Q: What does BEEF-vdW give for a neutral F vacancy defect (site 2 of 3) in CrGe2F6 (#2) (36 atoms per supercell)?
A: The theoretical gap between filled and empty levels is 0.346 eV.

Task: estimate the HSE06 result for a Ga dopant on an Al site in SrAl2P2 (#194) (site fraction 1/12).
Answer: theoretical gap between filled and empty levels 0.647 eV